Calculated properties

## layered hexagonal (held flat) GaN with As on 8.33% of the anion sites, variable-cell relaxation to zero stress, Ga48N44As4 supercell
r2SCAN+rVV10 results
mean Bader net atomic charge on gallium: 1.62 e
mean Bader net atomic charge on nitrogen: -1.67 e
mean Bader net atomic charge on arsenic: -1.03 e

## bromine–technetium neutral-atom pair in isolation, head-on approach along the lowest potential curve found, at the stated c.m. energy
scalar-relativistic PBE0 results
remark: not checked against measurements
minimum interatomic separation R_min in a collision at 1 eV: 1.827 Å
minimum interatomic separation R_min in a collision at 3 eV: 1.755 Å
minimum interatomic separation R_min in a collision at 10 eV: 1.604 Å
minimum interatomic separation R_min in a collision at 30 eV: 1.395 Å
minimum interatomic separation R_min in a collision at 100 eV: 1.131 Å
minimum interatomic separation R_min in a collision at 300 eV: 0.887 Å

## P-for-Mo substitution at the (211) twin boundary in C11b MoSi2, one segregated atom for every 0.85 nm² of boundary
RPBE results
remark: not checked against measurements; the solute relaxes over 1 Å off that site
minimum segregation energy over all sites, relative to a substitutional site in bulk MoSi2 (negative if bound): -2.21 eV

## monoclinic HfO2 (P21/c, #14), H interstitial complexed with C incorporated on the O sublattice, O site with Hf coordination number 3 and average bond distance 2.08 Å, supercell moment 1 μB for charge +2, 0 μB for charge +1
r2SCAN + one-dimensional multiphonon theory with HSE06 coupling results
remark: it has rearranged away from the named sites; one charge is never the lowest (negative U); the host also self-traps holes; such values missed their lab check badly, and real capture can be far faster
direct nonradiative multiphonon hole capture cross section at T = 300 K, initial charge state +1: 2.9e-19 cm²